| formula | symmetry | functional | remark | result |
|---|---|---|---|---|
| ζ-niobium pentoxide | - | r2SCAN meta-GGA | - | band edge's slope at 300 K (valence edge at a fixed lattice) 0.37 meV/K; band edge's zero point shift (valence edge at a fixed lattice) 296 meV; band edge's shift at 300 K (valence edge at a fixed lattice) 360 meV |
| InGaO3 | R-3 | r2SCAN meta-GGA | - | band edge's slope at 300 K (valence edge at a fixed lattice) 0.33 meV/K; band edge's zero point shift (valence edge at a fixed lattice) 262 meV; band edge's shift at 300 K (valence edge at a fixed lattice) 314 meV |
| zinc-blende ZnS | F-43m, #216 | r2SCAN meta-GGA | - | band edge's slope at 300 K (conduction edge at a fixed lattice) -0.26 meV/K; band edge's zero point shift (conduction edge at a fixed lattice) -49 meV; band edge's shift at 300 K (conduction edge at a fixed lattice) -104 meV |
| Zn2InPN4 | Pmn21 | r2SCAN meta-GGA | - | band edge's slope at 300 K (valence edge at a fixed lattice) 0.19 meV/K; band edge's zero point shift (valence edge at a fixed lattice) 134 meV; band edge's shift at 300 K (valence edge at a fixed lattice) 167 meV |
| Al8SbAs7 | F-43m | r2SCAN meta-GGA | - | band edge's slope at 300 K (conduction edge at a fixed lattice) -0.15 meV/K; band edge's zero point shift (conduction edge at a fixed lattice) -34 meV; band edge's shift at 300 K (conduction edge at a fixed lattice) -62 meV |
| InCuTeS | Cc, #9 | r2SCAN meta-GGA | - | band edge's slope at 300 K (conduction edge at a fixed lattice) -0.14 meV/K; band edge's zero point shift (conduction edge at a fixed lattice) -17 meV; band edge's shift at 300 K (conduction edge at a fixed lattice) -49 meV |
| 2H-MoTe2 | P63/mmc | r2SCAN meta-GGA | - | band edge's slope at 300 K (valence edge at a fixed lattice) 0.04 meV/K; band edge's zero point shift (valence edge at a fixed lattice) 8 meV; band edge's shift at 300 K (valence edge at a fixed lattice) 17 meV |
| Zn2MgN2 | P-3m1, #164 | r2SCAN meta-GGA | - | band edge's slope at 300 K (valence edge at a fixed lattice) 0.10 meV/K; band edge's zero point shift (valence edge at a fixed lattice) 94 meV; band edge's shift at 300 K (valence edge at a fixed lattice) 106 meV |
| tetragonal lead titanate | - | r2SCAN meta-GGA | - | band edge's slope at 300 K (valence edge at a fixed lattice) 0.28 meV/K; band edge's zero point shift (valence edge at a fixed lattice) 126 meV; band edge's shift at 300 K (valence edge at a fixed lattice) 179 meV |
| Bi4RuI2 | I4/m, #87 | r2SCAN meta-GGA | - | band edge's slope at 300 K (conduction edge at a fixed lattice) -0.15 meV/K; band edge's zero point shift (conduction edge at a fixed lattice) -21 meV; band edge's shift at 300 K (conduction edge at a fixed lattice) -57 meV |
| alpha-tin selenide | - | r2SCAN meta-GGA | - | band edge's slope at 300 K (conduction edge at a fixed lattice) -0.24 meV/K; band edge's zero point shift (conduction edge at a fixed lattice) -26 meV; band edge's shift at 300 K (conduction edge at a fixed lattice) -82 meV |
| scheelite-type barium tungstate | - | r2SCAN meta-GGA | - | band edge's slope at 300 K (conduction edge at a fixed lattice) -0.80 meV/K; band edge's zero point shift (conduction edge at a fixed lattice) -356 meV; band edge's shift at 300 K (conduction edge at a fixed lattice) -503 meV |
| beta-silver gallium oxide | - | r2SCAN meta-GGA | By 300 K the gap moves by over half of itself, which is too much for a theory of second order | band edge's slope at 300 K (valence edge at a fixed lattice) 0.90 meV/K; band edge's zero point shift (valence edge at a fixed lattice) 282 meV; band edge's shift at 300 K (valence edge at a fixed lattice) 475 meV |
| InMg2BiO6 | R3, #146 | r2SCAN meta-GGA | - | band edge's slope at 300 K (valence edge at a fixed lattice) 0.39 meV/K; band edge's zero point shift (valence edge at a fixed lattice) 251 meV; band edge's shift at 300 K (valence edge at a fixed lattice) 315 meV |
| corundum-type gallium oxide | - | r2SCAN meta-GGA | - | band edge's slope at 300 K (valence edge at a fixed lattice) 0.35 meV/K; band edge's zero point shift (valence edge at a fixed lattice) 286 meV; band edge's shift at 300 K (valence edge at a fixed lattice) 336 meV |
| GaCdON | Pca21, #29 | r2SCAN meta-GGA | - | band edge's slope at 300 K (valence edge at a fixed lattice) 0.20 meV/K; band edge's zero point shift (valence edge at a fixed lattice) 106 meV; band edge's shift at 300 K (valence edge at a fixed lattice) 141 meV |
| PZT 50/50 (Pb2ZrTiO6) | I4mm, #107 | r2SCAN meta-GGA | - | band edge's slope at 300 K (valence edge at a fixed lattice) 0.34 meV/K; band edge's zero point shift (valence edge at a fixed lattice) 134 meV; band edge's shift at 300 K (valence edge at a fixed lattice) 200 meV |
| In4Cu3AgTe8 | P1, #1 | r2SCAN meta-GGA | - | band edge's slope at 300 K (conduction edge at a fixed lattice) -0.12 meV/K; band edge's zero point shift (conduction edge at a fixed lattice) -10 meV; band edge's shift at 300 K (conduction edge at a fixed lattice) -41 meV |
| BeAg2GeS4 | I-4, #82 | r2SCAN meta-GGA | - | band edge's slope at 300 K (valence edge at a fixed lattice) 0.08 meV/K; band edge's zero point shift (valence edge at a fixed lattice) 53 meV; band edge's shift at 300 K (valence edge at a fixed lattice) 58 meV |
| hexagonal diamond silicon | P63/mmc, #194 | r2SCAN meta-GGA | - | band edge's slope at 300 K (valence edge at a fixed lattice) 0.09 meV/K; band edge's zero point shift (valence edge at a fixed lattice) 26 meV; band edge's shift at 300 K (valence edge at a fixed lattice) 41 meV |
| BaSrMgTeO6 | F-43m | r2SCAN meta-GGA | - | band edge's slope at 300 K (conduction edge at a fixed lattice) -0.40 meV/K; band edge's zero point shift (conduction edge at a fixed lattice) -216 meV; band edge's shift at 300 K (conduction edge at a fixed lattice) -282 meV |
| majindeite (Mo3Mg2O8) | - | r2SCAN meta-GGA | - | band edge's slope at 300 K (valence edge at a fixed lattice) 0.51 meV/K; band edge's zero point shift (valence edge at a fixed lattice) 538 meV; band edge's shift at 300 K (valence edge at a fixed lattice) 611 meV |
| lanthanum vanadate (LaVO4) | P4/nbm, #125 | r2SCAN meta-GGA | - | band edge's slope at 300 K (conduction edge at a fixed lattice) -0.26 meV/K; band edge's zero point shift (conduction edge at a fixed lattice) -197 meV; band edge's shift at 300 K (conduction edge at a fixed lattice) -239 meV |
| Ga3AlP4 | P-43m | r2SCAN meta-GGA | - | band edge's slope at 300 K (valence edge at a fixed lattice) 0.15 meV/K; band edge's zero point shift (valence edge at a fixed lattice) 37 meV; band edge's shift at 300 K (valence edge at a fixed lattice) 64 meV |